Zn3Al2Sn3N8 in Pm, Ge substituting for Sn (site 1 of 3), 1 in 6 / DFT (LDA) / density of states N(E) averaged over approximately EF ± 0.4 eV: 0.115 states/eV per atom
LaAg2Si2 in I4/mmm, Al at the Si position, site fraction 1/10 / DFT-r2SCAN / density of states N(E) averaged over approximately EF ± 0.4 eV: 0.275 states/eV per atom
Ti4PdAu in P4/mmm / DFT-HSE06 / density of states N(E) averaged over approximately EF ± 0.4 eV: 0.460 states/eV per atom
Sc2PdAu in P4/mmm, Zr substituting for Sc, 1 in 16 / DFT-r2SCAN / density of states N(E) averaged over approximately EF ± 0.4 eV: 0.720 states/eV per atom
La3PdGa3Ge2 in P-62m, Bi at the Ge position, 16.7% Bi-doped / r2SCAN+SOC / density of states N(E) averaged over approximately EF ± 0.4 eV: 0.448 states/eV per atom
Hf4InN3 in P63/mmc / OFR2 / density of states N(E) averaged over approximately EF ± 0.4 eV: 0.243 states/eV per atom
MoMn2B4 in Immm, neutral B vacancy (3-fold site), 35-atom cell / HISS / density of states N(E) averaged over approximately EF ± 0.4 eV: 0.209 states/eV per atom / near-EF spin polarization: 15.62 % / total magnetic moment per cell: 29.07 μB / maximum local spin moment: 3.292 μB
La2NiS in Cmcm, neutral La vacancy (7-fold site), 32-atom simulation cell / DFT-r2SCAN / density of states N(E) averaged over approximately EF ± 0.4 eV: 0.700 states/eV per atom
Co3NiAs3S5 in R3, neutral As vacancy, 24-atom simulation cell / DFT-r2SCAN / density of states N(E) averaged over approximately EF ± 0.4 eV: 0.300 states/eV per atom / near-EF spin polarization: 55.14 % / total magnetic moment per cell: 2.999 μB / maximum local spin moment: 1.232 μB
ThCd2 in P6/mmm / DFT-r2SCAN / density of states N(E) averaged over approximately EF ± 0.4 eV: 0.743 states/eV per atom
Au6Ag in P4/mmm, Ni at the Au position (12-fold site), site fraction 1/24 / DFT-HSE06 / density of states N(E) averaged over approximately EF ± 0.4 eV: 0.259 states/eV per atom
Sn3Ge4Si5 in P1, neutral Ge vacancy (site 1 of 4), 24-atom simulation cell / rev-vdW-DF2 / density of states N(E) averaged over approximately EF ± 0.4 eV: 0.188 states/eV per atom
V7Mo in R-3m / DFT-HSE06 (remark: doubtful: it relaxed to a cell whose proportions differ from the given one's by over 8%) / density of states N(E) averaged over approximately EF ± 0.4 eV: 0.981 states/eV per atom
Ba3ZrRu2O9 in P63/mmc, Sn at the Ru position, site fraction 1/4 / BEEF-vdW / density of states N(E) averaged over approximately EF ± 0.4 eV: 0.453 states/eV per atom
Ca3PtGa3Sn2 in P31m, Zn substituting for Sn, 1 in 6 / r2SCAN+D3(BJ)-ATM / density of states N(E) averaged over approximately EF ± 0.4 eV: 0.367 states/eV per atom
Ba2Ir3O8 in C2/m, F at the O position (site 2 of 3), site fraction 1/16 / r2SCAN+D3(BJ)-ATM (remark: doubtful: the average over energy may be far from the value at the Fermi level itself, and can even change the other way) / density of states N(E) averaged over approximately EF ± 0.4 eV: 0.387 states/eV per atom
La2FeRhGe4 in Pm / DFT-r2SCAN / density of states N(E) averaged over approximately EF ± 0.4 eV: 0.441 states/eV per atom
WMo11 in Immm, neutral Mo vacancy (site 3 of 5), 24-atom simulation cell / DFT-PBEsol / density of states N(E) averaged over approximately EF ± 0.4 eV: 0.685 states/eV per atom
Mg2FeGa3 in P63/mmc, neutral Mg-on-Fe antisite, 36-atom simulation cell / optB88-vdW / density of states N(E) averaged over approximately EF ± 0.4 eV: 0.528 states/eV per atom / near-EF spin polarization: -32.22 % / total magnetic moment per cell: 6.17 μB / maximum local spin moment: 1.428 μB
Ta2MoSe4Te2 in P3m1, Cl at the Te position (site 2 of 2), site fraction 1/8 / optB88-vdW (remark: doubtful: the cells may differ in a second way, such as a distortion that only some of them made, so their differences needn't come from the stated change) / density of states N(E) averaged over approximately EF ± 0.4 eV: 0.550 states/eV per atom
PdAl4Si in R-3m, Ga at the Al position (4-fold site), site fraction 1/16 / DFT-r2SCAN (remark: doubtful) / density of states N(E) averaged over approximately EF ± 0.4 eV: 0.318 states/eV per atom
Fe2Ir9Ni in P4/mmm, neutral Ni-on-Fe antisite, 48-atom cell / r2SCAN+rVV10 / density of states N(E) averaged over approximately EF ± 0.4 eV: 1.028 states/eV per atom / near-EF spin polarization: 8.62 % / total magnetic moment per cell: 33.95 μB / maximum local spin moment: 3.179 μB
Cr3W3B8 in P-1 / DFT-PBEsol / density of states N(E) averaged over approximately EF ± 0.4 eV: 0.536 states/eV per atom / near-EF spin polarization: 1.61 % / maximum local spin moment: 0.378 μB / ΔH_mix relative to Cr3B4 (Immm) and W3B4 (Immm): 9.268 meV atom⁻¹
ZrMnZn4 in F-43m / vdW-DF-cx / density of states N(E) averaged over approximately EF ± 0.4 eV: 0.494 states/eV per atom / near-EF spin polarization: -56.14 % / maximum local spin moment: 2.351 μB
C40 titanium disilicide in P6222, Ta at the Ti position, 11.1% Ta-doped / DFT-HSE06 / density of states N(E) averaged over approximately EF ± 0.4 eV: 0.292 states/eV per atom
dinickel boride (Ni2B) in Pnma / DFT-PBEsol / density of states N(E) averaged over approximately EF ± 0.4 eV: 0.595 states/eV per atom / arithmetic mean of the Voigt and Reuss shear moduli: 91.91 GPa / E_VRH: 248.3 GPa / Poisson's ratio (Hill): 0.351 / vL (polycrystal): 6.966 km s⁻¹ / isotropic aggregate VS: 3.339 km s⁻¹
Ti3Ga2N in P4132, S at the N position, site fraction 1/4 / DFT-PBEsol / density of states N(E) averaged over approximately EF ± 0.4 eV: 0.627 states/eV per atom
Ag3Al5 in P2/m, neutral native Al interstitial, 32-atom simulation cell / DFT-HSE06 / density of states N(E) averaged over approximately EF ± 0.4 eV: 0.248 states/eV per atom
Ba2IrO4 in I4/mmm, Br at the O position (next to 1 Ir), site fraction 1/20 / DFT-HSE06 / density of states N(E) averaged over approximately EF ± 0.4 eV: 0.261 states/eV per atom
CoNiSi in Pnma, Mo substituting for Co, 12.5% Mo / DFT-PBEsol / density of states N(E) averaged over approximately EF ± 0.4 eV: 0.830 states/eV per atom
PdAu in Pmma / DFT-PBEsol / density of states N(E) averaged over approximately EF ± 0.4 eV: 0.927 states/eV per atom
Hf2TiNbSi8 in Pm, neutral Hf-on-Si antisite (site 1 of 8), 24-atom simulation cell / DFT-PBEsol / density of states N(E) averaged over approximately EF ± 0.4 eV: 0.380 states/eV per atom